First-principles data

At the Boltzmann equation in r2SCAN+U level, NiHfSi2O7 (C2) (temperature: 300) shows a r2SCAN+U BTE mode-averaged phonon linewidth normalized by frequency at 300 K of 2.60 % and a wave-like tunneling fraction of the lattice thermal conductivity at 300 K from the Boltzmann transport equation with r2SCAN+U of 9.00 %.

At the r2SCAN+rVV10 level, Mg2Pd2GeTe (P-4m2, #115) shows a formation enthalpy of -0.56 eV/atom.

According to full matrix elements in PBEsol, on HSE06's bands, CsPrS2 (R-3m, #166) has an electron mobility μe (full matrix elements) of 45 cm2/V·s and a hole mobility calculated with full matrix elements of 11 cm2/V·s.

At the r2SCAN level, a Pd3CuZn5(13-2) slab (C2/m, #12) shows a surface energy σ of 1.21 J m⁻².

At the r2SCAN level, Ti8ON4 (P-4m2) shows a density ρ of 5.05 g/cm3, an energy above the lowest-energy combination of other phases of 53 meV/atom, a cohesive energy Ec of 6.26 eV/atom and a D(EF) of 0.60 per eV per atom.

At the phonons alone in r2SCAN, at 300 K level, TiNiP (Pnma, #62) shows a r2SCAN electron mean free path at 300 K of 2.6 nm.

According to r2SCAN+rVV10, PbSe4 (P1, #1) has a bulk modulus B of 20 GPa.

At the r2SCAN+U level, RbTlVO3 (P21/m, #11) shows a modulus of rigidity (G) of 9 GPa and a Young's modulus (Y) of 26 GPa.

At the r2SCAN+rVV10 level, Li17Mg5Pd7Ge7Te4 (R3m, #160) shows a density ρ of 4.99 g/cm3, an energy above the lowest-energy combination of other phases of 22 meV/atom, a cohesive energy Ec of 3.36 eV/atom and a D(EF) of 0.21 per eV per atom.

According to Ziman's formula (on r2SCAN's electron-phonon coupling, with PBEsol's spin-orbit correction), Ta3WOs (I4mm, #107) (spin-orbit: if heavy) has a phonon-limited TCR at 300 K (r2SCAN, including any SOC correction) of 0.363 % per K.

At the rev-vdW-DF2 level, Ca2Te5Cl2 (Cmcm, #63) shows a formation enthalpy of -1.14 eV/atom.

At the r2SCAN with independent particles and HSE06's gap, at 589 nm level, YInSiO4 (Pnma, #62) shows a Δn at 589 nm (for hν < direct Eg) of 0.946 and a refractive index at 589 nm (for photon energies below the direct gap) of 2.52.